Hf7SnO15 in P2_1, No. 4 / r2SCAN / shear modulus: 81 GPa / Young's modulus E: 207 GPa